| formula | space group | case | experiment | theory | remark | electron effective mass m* [mₑ] |
|---|---|---|---|---|---|---|
| HgMgSeTe | Pmn21 | - | - | PBEsol | - | 0.07 |
| Y2O2Te | I4/mmm | +2% biaxial strain in the (110) plane, other dimensions held | - | optB88-vdW | doubtful | 1.82 |
| C4H5F2NO2 | P21/c | P = 4.5 GPa | - | HSE06+D3(BJ) | - | 3.14 |
| Cs2InH5 | P4/mmm | - | - | vdW-DF3-opt1 | - | 0.40 |
| Cs2H2SSe | P-1 | - | - | MGGAC | doubtful | 0.58 |
| post-aragonite CaCO3 | Pmmn | at 8 GPa | - | rSCAN | doubtful | 1.80 |
| Pb2MnWO6 | P21/c | - | - | HSE06 | not the ground state | 0.78 |
| W3Se3S2Te | Cm | +6.75% shear, axes [100] and [010] | - | LDA | - | 0.58 |
| HfZrSi4C6 | Cm | +1% isotropic strain within the (001) plane | - | PBEsol | - | 0.32 |
| CaAg2SnSe4 | I-42m | - | - | r²SCAN | - | 0.17 |
| C6H14S5 | C2 | at 3 GPa | - | HLE16 | - | 1.50 |
| zinc-blende GaN | F-43m | -1.6% uniaxial strain along [110] | unstrained GaN (zincblende, F-43m): electron mass = 0.15 m_e | PBEsol | - | 0.16 |